Simulation summary

bare monoclinic ZrO2(-111), ordered monolayer of the carboxylic acid C3H6O2 (R-COOH → RCOO* + H*, R = ethyl, H* on a surface anion), 2.25 molecules per nm², 1 per cell by rev-vdW-DF2 (remark: this kind of calculation missed its lab check) → monolayer thickness (from the uncoated surface's top atom to the molecules', not counting H) 3.3 Å
the aqueous cleavage of the Si-O bond of C8H24O4Si4 (SMILES C[Si]1(C)O[Si](C)(C)O[Si:1](C)(C)[O:2][Si](C)(C)O1, between its mapped atoms) by OH⁻, 3 further explicit waters, etchant at 1 mol/L, associative path by PBE0-D3(BJ)/SMD//B3LYP-D4 (remark: this method missed its lab check) → Gibbs energy of the reactant complex relative to the separated reactants (25 °C) 35.2 kJ/mol, Gibbs energy of the first transition state relative to the separated reactants (Si-O forms, 25 °C) 81.6 kJ/mol, Gibbs energy of the intermediate relative to the separated reactants (adduct, 25 °C) 74.1 kJ/mol, Gibbs energy of the second transition state relative to the separated reactants (Si-O breaks, 25 °C) 94.8 kJ/mol, Gibbs energy of the product complex relative to the separated reactants (25 °C) 15.8 kJ/mol
Ca + Lu system (two neutral atoms in free space), lowest electronic state found, classical scattering, repulsive part of the potential, Ca projectile on a stationary Lu target, lab-frame energy by scalar-relativistic r²SCAN (remark: not checked against measurements) → nuclear stopping cross section (at 123 eV) 158 eV Å², nuclear stopping cross section (at 369 eV) 290 eV Å², nuclear stopping cross section (at 1229 eV) 525 eV Å², nuclear stopping cross section (at 3687 eV) 826 eV Å²
H-occupied O vacancy in amorphous In-Ga oxide with In:Ga = 1:5, 9-site average, 1 In + 2 Ga coordination, EF = EC, ½O₂ and ½H₂ references by HSE06 (remark: a learned potential made the glass; not checked against measurements) → formation energy (charge +1) 3.92 eV
HCOOH on an initially clean (101̄0) surface of AlN, coverage 1.08 per nm², reacted: split into CHO2 (on Al) and H (on N), 1 O-H bond opened by HSE06-D3//r²SCAN+rVV10 (remark: not checked against measurements; other products may be lower) → reactive adsorption energy from the gas (negative if exothermic) -4.29 eV
silver in Fm3̄m, substitutional W impurity (W_Ag) by RPBE + defect scattering theory (remark: it's magnetic in only some functionals) → residual resistivity in the dilute limit 11.9 μΩ cm per at.%
the reaction C2H2* → 2 CH* on Ir(111) precovered with 16.5 Si per nm², 1.03 nm² cell by optB88-vdW//rev-vdW-DF2 (remark: the same calculation in rev-vdW-DF2 missed its lab check on clean surfaces' barriers; the surface itself rearranges; the layer rearranges into a lower form than its reference; the layer has a lower arrangement that the search missed; the layer is metastable) → reverse activation barrier from the separately adsorbed products 3.73 eV
gas-phase reaction HfF4(NMe3) → HfF4 + NMe3 by PBE0-D3(BJ) → Hf-N distance to the leaving ligand in the reactant 2.432 Å, total Wiberg-Mayer bond order to the leaving ligand 0.28, relaxed force constant of the bond that breaks 87 N/m, Bader charge on the leaving ligand in the reactant 0.10 e, electronic dissociation energy to unrelaxed fragments 148 kJ/mol
M-phase (P21/c) HfO₂ (111) film with 2 layers of metal ions and vacuum on both sides, 4 × (O → 2 F) per face per cell, cell area 49 Å² by r²SCAN+rVV10 (remark: not checked against measurements; it may have no barrier to the lower form; only metastable) → mean bond length of O bound to 3 cations (at the surface) 2.07 Å, mean Bader charge of O bound to 3 cations (at the surface) -1.28 e, mean bond length of O bound to 4 cations (at the surface) 2.21 Å, mean Bader charge of O bound to 4 cations (at the surface) -1.34 e
anatase TiO₂ supercell of 8 formula units containing 2 W substituted for Ti and 1 Ti vacancy, most favorable arrangement found, P2 symmetry, no external stress, a ≤ b in the ideal anatase frame by r²SCAN+rVV10 (remark: this method missed its lab check; the cell is polar, so this may be a frozen ferroelectric's response) → soft-mode frequency along a 210 cm-1, soft-mode frequency along b 210 cm-1, soft-mode frequency along c 456 cm-1, soft-mode share of the ionic permittivity along a 0.11, soft-mode share of the ionic permittivity along b 0.11, soft-mode share of the ionic permittivity along c 0.19
Ag substituting for one Mo atom at a depth of 0.6 Å in Si-terminated Mo₃Si(110) by rev-vdW-DF2 (remark: this method missed its lab check on pure metals) → substitution energy (Ag taken from solid Ag, Mo returned to solid Mo) 0.77 eV, segregation energy (from the like site 4.1 Å deep, negative if this site is favored) -1.96 eV
amorphous oxide of In and Ga in the atomic ratio 1:1, O atom (bonded to 1 In and 2 Ga at 1.85 to 2.10 Å), sample 3, generated by quenching, no defect introduced by r2SCAN (remark: such values missed their lab check; a learned potential made the glass) → quadrupole coupling C_Q of ¹⁷O 5.63 MHz, field-gradient asymmetry η 0.20
LaRhSn in P-62m, r2SCAN structure by r²SCAN+SOC → product ρλ of resistivity and mean free path (constant mean free path, along a) 23.7 ×10⁻¹⁶ Ω m², product ρλ of resistivity and mean free path (constant mean free path, along c) 17.4 ×10⁻¹⁶ Ω m², product ρλ of resistivity and mean free path (constant mean free path, from the conductivity's mean over directions) 21.1 ×10⁻¹⁶ Ω m²
aqueous [Cr(H3SiO4)(H2O)5]²⁺, octahedral, quartet, ligand bound by 1 O, protonated at O ×3; ligand, in any protonation state: silicate by B3LYP-D4/C-PCM with 12 explicit outer waters → mean bond length from Cr to the ligand's O 1.923 Å, mean bond length from Cr to water 2.018 Å, number of hydrogen bonds donated to the outer waters 10, number of hydrogen bonds accepted from the outer waters 3
zinc-blende ZnSe in F-43m, Fe on Zn's site, in the growth that favours it most, with chemical potentials relative to the elements of -0.28 eV for Fe and -1.15 eV for Zn by r²SCAN with HSE06 band edges (remark: not checked against measurements) → formation energy with Fermi level at valence band top (charge +1) -0.43 eV, formation energy with Fermi level at valence band top (charge 0) 0.33 eV, formation energy with Fermi level at valence band top (charge -1) 2.71 eV, formation energy with Fermi level in mid gap 0.33 eV
α-cristobalite SiO₂(101) surface with 4.9 single silanols/nm², etch step (*O)3Si(OH) + H3PO4(g) → (*O)2Si(OH)(OPO(OH)2) + *OH (H3PO4 breaking the Si-O back bond), cell area 1.63 nm² by rev-vdW-DF2//r²SCAN+rVV10 (remark: r2SCAN+rVV10 missed its lab check on barriers) → activation barrier (from the adsorbed state) 1.33 eV, transition-state energy (relative to the separated reactants) 0.08 eV, reverse barrier 0.00 eV, overall barrier (largest rise from any state to a later one) 1.33 eV